Q: What does GGA-PBEsol give for a neutral Se-on-Sn antisite defect (SeSn) (site 1 of 3) in ordered Sn0.375Ge0.625Se0.25Te0.75 (space group Cm) (simulation box of 48 atoms)?
A: The calculated HOMO-LUMO gap is 0.018 eV.

Q: What does GGA-PBEsol give for a neutral Tc monovacancy (VTc) in rubidium hexachlorotechnetate(IV) (space group Fm-3m) (36 atoms per supercell, pure elements as reference)?
A: The formation enthalpy is 5.38 eV.

Task: estimate the GGA-PBEsol result for Sr substituting for Ba in BaAg2BiAs (space group P4/nmm) (1 in 8).
Answer: substitutional energy 0.32 eV

Task: estimate the GGA-PBEsol result for MgAs2O6 (space group P-31m).
Answer: average volume per atom 10.1 Å³/atom

Q: What does SevenNet-0 (machine-learned potential) give for Ba2MnCrP4O14 (space group P1)?
A: The average volume per atom is 13.9 Å³/atom.

Task: estimate the r²SCAN result for a Zn substitutional on Mo (ZnMo) in scheelite-type calcium molybdate (space group I41/a) (on 1 of 4 sublattice sites).
Answer: unit cell dimension a 5.260 Å, c-axis length 11.52 Å, average distance from the impurity site to the 4 nearest atoms 1.933 Å and relative change in volume per atom 2.055 %

Q: What does LDA (VWN) give for a Pt substitutional on Mn (PtMn) in manganese aluminum (space group Pm-3m) (with 6.25% platinum)?
A: The mean density of states in a window of roughly ±0.4 eV centred on EF is 1.130 states/eV per atom, the spin polarization around the Fermi energy is -57.69 %, the net spin magnetization integrated over the cell is 28.11 μB and the largest local spin magnetic moment μ_spin is 2.177 μB.

Q: What does BLYP give for D019 WIr3?
A: The mean density of states in a window of roughly ±0.2 eV centred on EF is 0.634 states/eV per atom.

Task: estimate the vdW-DF-cx result for a neutral O monovacancy (VO) (next to 1 Cd, 1 Ga and 2 In) in CdInGaO4 (space group Cm) (28 atoms per supercell, pure elements as reference) (remark: doubtful: it includes the strain energy of another functional's geometry).
Answer: formation enthalpy 3.20 eV

Q: What does r²SCAN give for GePbC (space group P-3m1)?
A: The formation energy is 0.81 eV/atom.

Task: estimate the HSE result for a CaPt2AlSi(100) slab (space group P4/nmm) (8.3-Å-thick slab).
Answer: mean density of states in a window of roughly ±0.2 eV centred on EF 0.361 states/eV per atom

Q: What does HSE12 give for a neutral W-on-Pd antisite (site 3 of 5) in WMnPd14 (space group P4/mmm) (32-atom cell)?
A: The mean density of states in a window of roughly ±0.4 eV centred on EF is 0.414 states/eV per atom, the spin polarization around the Fermi energy is -7.27 %, the net spin magnetization integrated over the cell is 8.169 μB and the largest local spin magnetic moment μ_spin is 4.525 μB.

Task: estimate the r2SCAN+rVV10 result for an ordered Cd0.8Hg0.2O(001) slab (space group I4/m) (9.4-Å-thick slab) (remark: doubtful: it includes the strain energy of another functional's geometry).
Answer: surface energy 0.94 J m-2

Q: What does HSE03 give for a neutral Al monovacancy (VAl) (next to 6 Al and 6 Nb) in TiNbAlN (space group P-6m2) (simulation box of 32 atoms)?
A: The mean density of states in a window of roughly ±0.4 eV centred on EF is 0.404 states/eV per atom.

Task: estimate the GGA-PBEsol result for ScCoBN (space group P4/nmm).
Answer: C33 454.5 GPa, C44 125.2 GPa, νH 0.272, longitudinal wave speed cL in a polycrystal 8.470 km s⁻¹, transverse elastic wave velocity in the polycrystal 4.744 km s⁻¹ and Debye temperature from elastic constants 735.0 K

Task: estimate the GGA-PBEsol result for HfZrTiNi4As2P2 (space group Pm).
Answer: formation energy -0.95 eV/atom

Task: estimate the LAK result for LaAuCu4 (space group F-43m).
Answer: mean density of states in a window of roughly ±0.4 eV centred on EF 0.450 states/eV per atom

Q: What does sX-LDA give for a CuSnBiTe3(010) slab (space group P21/m) (8.5-Å-thick slab) (remark: doubtful: this k-mesh is coarse for a metal)?
A: The electron affinity (EA) is 4.06 eV.

Task: estimate the HSE result for the (11-20) surface of BaAlSnH (space group P3m1) (6.9 Å film).
Answer: electron affinity (EA) 3.64 eV

Task: estimate the r2SCAN+SOC result for a Nb substitutional on vanadium (Nb(V)) in VNi2Si3 (space group P-4m2) (on 1 of 4 sublattice sites) (remark: doubtful: it includes the strain energy of another functional's geometry).
Answer: substitutional energy 0.08 eV

Task: estimate the r²SCAN result for a Hf2ZrMo3N6(10-10) slab (space group P-62m) (4.4-Å-thick slab).
Answer: mean density of states in a window of roughly ±0.2 eV centred on EF 0.646 states/eV per atom

Task: estimate the r²SCAN result for Ta5Ru6Ni (space group Immm).
Answer: calculated bandgap energy 0.00 eV

Q: What does N12 give for the (100) surface of Fr4OCl2 (space group I4/mmm) (5.8 Å film) (remark: doubtful: it includes the strain energy of another functional's geometry)?
A: The surface energy is 0.00 J m-2.

Task: estimate the r²SCAN result for W substituting for Ta (site 2 of 4) in Ta2NbCN2 (space group Cm) (1 in 12).
Answer: substitutional energy 0.55 eV

Task: estimate the MS1 result for 6R-TaSe2 (space group R3m).
Answer: mean density of states in a window of roughly ±0.4 eV centred on EF 0.531 states/eV per atom

Task: estimate the r²SCAN result for Sc2SiGeO7 (space group P21).
Answer: density 3.829 g/cm^3, mean NN distance 1.749 Å, unit cell dimension a 4.812 Å, unit cell dimension b 10.29 Å, c-axis length 5.335 Å and cell angle beta (conventional cell) 96.48 degrees

Q: What does HISS give for a free-standing 2D crystal of Zr2Sn3S5Se5 (space group Cm) (thickness 1 layer)?
A: The electron affinity (EA) is 5.78 eV.

Task: estimate the v2-sregTM result for a δ-Pd2Al3(10-10) slab (space group P-3m1) (10.9-Å-thick slab).
Answer: electron work function 4.63 eV

Task: estimate the r2SCAN+rVV10 result for the (110) surface of SnGe2 (space group Imma) (6.0 Å film, hydrogen-capped).
Answer: E_vac − E_VBM 5.24 eV

Q: What does GGA-PBEsol give for a W2Co(101) slab (space group I4/mcm) (7.4-Å-thick slab)?
A: The mean density of states in a window of roughly ±0.2 eV centred on EF is 1.101 states/eV per atom.

Task: estimate the SevenNet-0 (machine-learned potential) result for Ca2MgRh2 (space group P4/mbm).
Answer: average volume per atom 22.0 Å³/atom

Task: estimate the AM05 result for an Au substitutional on Cu (AuCu) in stannite-type Cu2HgSiTe4 (on 1 of 8 sublattice sites) (remark: doubtful: it includes the strain energy of another functional's geometry).
Answer: substitutional energy 0.24 eV